Simulation summary

Q: What does r²SCAN give for BiRuS (P2₁/c, no. 14)?
A: The mean Bader basin volume (Bi) is 24.0 Å³, the mean Bader basin volume (Ru) is 16.2 Å³ and the mean Bader basin volume (S) is 18.9 Å³.

Task: estimate the r²SCAN result for SrPuGe (P4/nmm, no. 129).
Answer: mean Bader basin volume (Sr) 22.3 Å³, mean Bader basin volume (Pu) 26.5 Å³ and mean Bader basin volume (Ge) 39.4 Å³

Q: What does r²SCAN give for Na₂ScPaSe₄ (P2/m, no. 10)?
A: The mean Bader basin volume (Na) is 9.5 Å³, the mean Bader basin volume (Sc) is 11.6 Å³, the mean Bader basin volume (Pa) is 21.9 Å³ and the mean Bader basin volume (Se) is 36.1 Å³.

Q: What does r²SCAN give for V₆MoRh (Cmmm, no. 65)?
A: The mean Bader basin volume (V) is 11.7 Å³, the mean Bader basin volume (Mo) is 17.9 Å³ and the mean Bader basin volume (Rh) is 19.8 Å³.

Q: What does r²SCAN give for Sr2Pd4Bi3 (Cmce)?
A: The mean Bader basin volume (Sr) is 19.5 Å³, the mean Bader basin volume (Pd) is 22.9 Å³ and the mean Bader basin volume (Bi) is 27.8 Å³.

Task: estimate the r²SCAN result for Gd₇Rh₃ (P6₃mc, no. 186).
Answer: mean Bader basin volume (Gd) 23.9 Å³ and mean Bader basin volume (Rh) 32.1 Å³

Task: estimate the r2SCAN+U+rVV10 result for MnMoTeO₆ (P2₁2₁2, no. 18).
Answer: mean Bader basin volume (Mn) 10.0 Å³, mean Bader basin volume (Mo) 10.1 Å³, mean Bader basin volume (Te) 15.4 Å³ and mean Bader basin volume (O) 14.0 Å³

Task: estimate the r2SCAN+rVV10 result for C₉H₂₁Bi (Pc, no. 7).
Answer: mean Bader basin volume (C) 9.6 Å³, mean Bader basin volume (Bi) 33.4 Å³ and mean Bader basin volume (H) 7.0 Å³

Task: estimate the r²SCAN result for Hf₃ZnIn₂ (P4/mmm, no. 123).
Answer: mean Bader basin volume (Hf) 17.9 Å³, mean Bader basin volume (Zn) 18.8 Å³ and mean Bader basin volume (In) 24.1 Å³

Q: What does r²SCAN give for Sc₅ZrRu₆ (Immm, no. 71)?
A: The mean Bader basin volume (Sc) is 10.0 Å³, the mean Bader basin volume (Zr) is 13.0 Å³ and the mean Bader basin volume (Ru) is 22.4 Å³.

Task: estimate the r2SCAN+rVV10 result for Sr2Se3 (C2/c).
Answer: mean Bader basin volume (Sr) 19.4 Å³ and mean Bader basin volume (Se) 34.0 Å³

Q: What does r2SCAN+U give for Cs₂RbPuBr₆ (P2₁/c, no. 14)?
A: The mean Bader basin volume (Cs) is 42.0 Å³, the mean Bader basin volume (Rb) is 29.1 Å³, the mean Bader basin volume (Pu) is 21.4 Å³ and the mean Bader basin volume (Br) is 46.2 Å³.

Task: estimate the r²SCAN result for Sr₂Rh₄Sn₃As (P4̄m2, no. 115).
Answer: mean Bader basin volume (Sr) 18.6 Å³, mean Bader basin volume (Rh) 22.7 Å³, mean Bader basin volume (Sn) 21.8 Å³ and mean Bader basin volume (As) 21.1 Å³

Task: estimate the r2SCAN+rVV10 result for Sn₂TaS₂ (P6₃/mmc, no. 194).
Answer: mean Bader basin volume (Sn) 27.7 Å³, mean Bader basin volume (Ta) 12.7 Å³ and mean Bader basin volume (S) 22.3 Å³

Task: estimate the r2SCAN+rVV10 result for CaBi₃O₄Br₃ (I4mm, no. 107).
Answer: mean Bader basin volume (Ca) 12.6 Å³, mean Bader basin volume (Bi) 19.7 Å³, mean Bader basin volume (O) 12.9 Å³ and mean Bader basin volume (Br) 31.9 Å³

Task: estimate the r²SCAN result for Ba₅Au₅Zn₂ (C2/m, no. 12).
Answer: mean Bader basin volume (Ba) 28.9 Å³, mean Bader basin volume (Au) 36.9 Å³ and mean Bader basin volume (Zn) 21.2 Å³

Q: What does r²SCAN give for Ni₉Sb₂As (P4/mmm, no. 123)?
A: The mean Bader basin volume (Ni) is 11.0 Å³, the mean Bader basin volume (Sb) is 16.1 Å³ and the mean Bader basin volume (As) is 14.3 Å³.

Task: estimate the r2SCAN+rVV10 result for NiCr₂Te₆ (P3̄1m, no. 162).
Answer: mean Bader basin volume (Ni) 12.5 Å³, mean Bader basin volume (Cr) 12.0 Å³ and mean Bader basin volume (Te) 32.1 Å³

Task: estimate the r²SCAN result for BaSr₂Ga₂Ge₂ (Immm, no. 71).
Answer: mean Bader basin volume (Ba) 28.2 Å³, mean Bader basin volume (Sr) 22.4 Å³, mean Bader basin volume (Ga) 25.1 Å³ and mean Bader basin volume (Ge) 39.1 Å³

Task: estimate the r2SCAN+rVV10 result for C₅H₆N₂O₅ (P1̄, no. 2).
Answer: mean Bader basin volume (C) 6.4 Å³, mean Bader basin volume (H) 2.5 Å³, mean Bader basin volume (O) 17.0 Å³ and mean Bader basin volume (N) 13.0 Å³

Task: estimate the r²SCAN result for V2Pd5Au (Pbam).
Answer: mean Bader basin volume (V) 10.3 Å³, mean Bader basin volume (Pd) 16.2 Å³ and mean Bader basin volume (Au) 18.5 Å³

Q: What does r²SCAN give for Na2LiUS4 (P2/m)?
A: The mean Bader basin volume (Na) is 9.3 Å³, the mean Bader basin volume (Li) is 3.9 Å³, the mean Bader basin volume (U) is 18.4 Å³ and the mean Bader basin volume (S) is 32.7 Å³.

Task: estimate the r2SCAN+rVV10 result for Y3InSe2 (Immm).
Answer: mean Bader basin volume (Y) 16.8 Å³, mean Bader basin volume (In) 39.1 Å³ and mean Bader basin volume (Se) 32.2 Å³

Task: estimate the r²SCAN result for LaMgNi2Ge2 (P-3m1).
Answer: mean Bader basin volume (La) 23.0 Å³, mean Bader basin volume (Mg) 5.2 Å³, mean Bader basin volume (Ni) 16.7 Å³ and mean Bader basin volume (Ge) 22.1 Å³

Q: What does r2SCAN+rVV10 give for C₁₄H₁₅BrClN₃O₃ (P1̄, no. 2)?
A: The mean Bader basin volume (C) is 8.5 Å³, the mean Bader basin volume (H) is 6.2 Å³, the mean Bader basin volume (O) is 17.2 Å³, the mean Bader basin volume (N) is 11.7 Å³, the mean Bader basin volume (Br) is 33.7 Å³ and the mean Bader basin volume (Cl) is 28.5 Å³.

Task: estimate the r²SCAN result for CaIn₆Sn (P4/mmm, no. 123).
Answer: mean Bader basin volume (Ca) 15.1 Å³, mean Bader basin volume (In) 28.2 Å³ and mean Bader basin volume (Sn) 27.7 Å³

Task: estimate the r²SCAN result for Th2Zn17-type Y₂Co₁₇.
Answer: mean Bader basin volume (Y) 14.0 Å³ and mean Bader basin volume (Co) 12.4 Å³

Task: estimate the r2SCAN+U result for AgCuPd2F8 (C2/m).
Answer: mean Bader basin volume (Ag) 17.6 Å³, mean Bader basin volume (Cu) 9.1 Å³, mean Bader basin volume (Pd) 15.2 Å³ and mean Bader basin volume (F) 13.2 Å³

Task: estimate the r²SCAN result for SrIn (I4/mmm, no. 139).
Answer: mean Bader basin volume (Sr) 22.3 Å³ and mean Bader basin volume (In) 43.7 Å³

Q: What does r2SCAN+rVV10 give for Ba3Ge2Bi3 (C2/m)?
A: The mean Bader basin volume (Ba) is 29.8 Å³, the mean Bader basin volume (Ge) is 30.6 Å³ and the mean Bader basin volume (Bi) is 43.4 Å³.

Task: estimate the r²SCAN result for NiPd₃ (Pm3̄m, no. 221).
Answer: mean Bader basin volume (Ni) 11.1 Å³ and mean Bader basin volume (Pd) 15.0 Å³

Q: What does r²SCAN give for Ca₂MgIr₃ (P6₃/mmc, no. 194)?
A: The mean Bader basin volume (Ca) is 12.8 Å³, the mean Bader basin volume (Mg) is 5.8 Å³ and the mean Bader basin volume (Ir) is 26.5 Å³.